DFT results

formula	case	theory	remark	(+5/+4) charge transition level above the a-ZrO$_2$ VBM [eV]	(+4/+3) charge transition level above the a-ZrO$_2$ VBM [eV]
V_O–N complex near the a-ZrO$_2$/a-Al$_2$O$_3$ interface	0.1 Å into the amorphous Al2O3 from interface 1	TASK	one site in one model; a metastable level in HSE06; the defect moves or rebonds away from this site; includes a wider rearrangement of the stack; an unsure charge correction; its depth differs with its charge; the same calculation in HSE06 missed its lab check	1.25	1.42